DFT results

crystal  symmetry  method  result
C32H30Cl4N4O4  P-1  r²SCAN+rVV10  E_f -0.16 eV/atom
MgPdGa6  C2/m  r2SCAN  magnitude of the Pd quadrupole coupling constant 76.2 MHz; highest nuclear quadrupole resonance frequency of palladium 21.2 MHz